First-principles data

According to PBEsol on r2SCAN geometries, Fe<sub>i</sub> diffusion in Ti<sub>2</sub>AlC (P6<sub>3</sub>/mmc) has a magnetic moment of the iron atom in the minimum-energy configuration of 1.10 μB.
At the DFT (PBEsol) level, the solute Fe on the (111) surface of Pt (Fm-3m) (unreconstructed, with the B step (close-packed, with a triangular microfacet), on the vicinal (332) surface with terraces 12.8 Å wide, one Fe per 8.3 Å of step, with Fe attached to the step as an adatom) shows a magnetic moment on the Fe atom of 3.3 μB.
At the RPBE on r2SCAN geometries level, Fe incorporated on the Nb sublattice (FeNb) in NbSi<sub>2</sub> (P6<sub>2</sub>22) shows a magnetic moment on the Fe atom of 0.92 μB.
At the optB86b-vdW on r2SCAN geometries level, Fe on Ta's site in TaSi2 (P6222) shows a magnetic moment on the Fe atom of 0 μB.